DFT results

Formula, Symmetry, System, Theory, Remark, Result
Na2IrF6, P-31m, under 5 GPa, rev-vdW-DF2, -, calculated band gap 0.00 eV
C24H12Cl6, P-1, -, SevenNet-l3i5 (machine-learned potential), doubtful: it includes the strain energy of another functional's geometry, formation energy per atom -0.01 eV per atom
IrNiSi, P4/nmm, under 6 GPa, r2SCAN meta-GGA, -, volumetric strain -2.224 %
Ba2AuNiSb2, P-6m2, -, HSE12, -, D(E) averaged from about 0.2 eV below to about 0.2 eV above EF 0.212 states/eV per atom; VRH shear modulus G 22.25 GPa; polycrystalline Young's modulus (Hill) 58.51 GPa; stiffness matrix element C11 95.51 GPa; stiffness matrix element C12 64.27 GPa; stiffness matrix element C13 24.67 GPa
Ba2InO4, I4/mmm, -, SevenNet-l3i5 (machine-learned potential), -, formation energy per atom -2.04 eV per atom
MgSn3O4, P4mm, -, r2SCAN+rVV10, -, calculated band gap 1.30 eV
CoCrF6, R-3, -, PBEsol+DMFT, -, maximum long-time d-shell magnetic moment in the paramagnetic phase 3.857 Bohr magnetons; largest instantaneous d-shell magnetic moment 3.875 Bohr magnetons
V3Ir2, P4/mmm, -, r2SCAN meta-GGA, -, D(E) averaged from about 0.2 eV below to about 0.2 eV above EF 0.931 states/eV per atom